Calculated properties

1. pentamolybdenum trisilicide (110)/trigonal silica (01-11) interface: r²SCAN+rVV10 interface dipole potential -0.19 eV
2. I-42d CuGaSe2(110) on F-43m SiGe(110): r²SCAN+rVV10 interface dipole energy -0.18 eV
3. yttrium dodecaboride (111)/aluminum carbide (0001) interface: r²SCAN+rVV10 interface dipole potential 1.54 eV
4. palladium diselenide (001)/SiGe (110) interface: r²SCAN+rVV10 interface dipole potential 0.25 eV
5. cobalt monosilicide (100)/indium oxide (100) interface: r²SCAN+rVV10 interface dipole potential -0.51 eV
6. niobium phosphide (001)/hexagonal gallium nitride (10-10) interface: r²SCAN+rVV10 interface dipole potential 0.11 eV
7. bismuth selenide/platinum diselenide vdW heterojunction: r²SCAN+rVV10 interface dipole energy 0.041 eV
8. zinc gallate (110)/gadolinium scandate (001) interface: r²SCAN+rVV10 interface dipole potential 1.49 eV
9. BaAg2 (011)/silica (100) (I-42d) interface: r²SCAN+rVV10 interface dipole potential -1.75 eV
10. Fm-3m Ir(111) on P3121 GeO2(10-11): r²SCAN+rVV10 interface dipole potential 0.27 eV
11. cuprous oxide (110)/cubic germanium telluride (110) interface: r²SCAN+rVV10 interface dipole potential 0.11 eV
12. cubic carbon (100)/hexagonal molybdenum ditelluride (0001) interface: r²SCAN+rVV10 interface dipole potential 0.58 eV
13. indium arsenide (110)/lanthanum yttrium oxide (001) interface: r²SCAN+rVV10 interface dipole potential 1.06 eV
14. nickel arsenide (10-11)/indium monosulfide (100) interface: r²SCAN+rVV10 interface dipole potential -0.66 eV
15. HfMo2 (110)/hafnium oxide (010) (Pbca) interface: r²SCAN+rVV10 interface dipole potential -0.22 eV
16. germanium diiodide/palladium disulfide vdW heterojunction: r²SCAN+rVV10 interface dipole energy -0.089 eV
17. ditellurium pentoxide (001)/magnesium metavanadate (001) interface: r²SCAN+rVV10 interface dipole potential 0.13 eV
18. Ba4Ta2O9 (0001)/Sb2TeSe2 (0001) interface: r²SCAN+rVV10 interface dipole potential -0.54 eV
19. magnesium diboride (10-10)/BaAu2O4 (112) interface: r²SCAN+rVV10 interface dipole potential -1.36 eV
20. Co2Al9 (101)/GST (0001) interface: r²SCAN+rVV10 interface dipole potential 0.00 eV
21. mercuric iodide/Sb2Te2Se vdW heterojunction: r²SCAN+rVV10 interface dipole energy 0.064 eV
22. molybdenum sulfide selenide/bismuth tellurochloride vdW heterojunction: r²SCAN+rVV10 interface dipole energy 0.017 eV
23. hafnium oxide (010) (Pbca)/thallium chloride (110) interface: r²SCAN+rVV10 interface dipole potential 1.51 eV
24. MgAg (100)/silica (100) (I-42d) interface: r²SCAN+rVV10 interface dipole potential -1.14 eV